Computed values

Compound  System  Method  Remark  C_Q(⁷¹Ga) [MHz]
amorphous InGaZnO4 of low density (5.24 g/cm³)  Ga atom (bonded to 5 O at 1.87 to 2.22 Å), defect-free, quenched sample 6  HSE06 on r2SCAN geometries  such values missed their lab check; a learned potential made the glass  -22.0